Formula	Space group	Theory	Average volume per atom [Å^3/atom]
rhombohedral BeCdZn2Te4	R3m, #160	DFT-PBEsol	27.9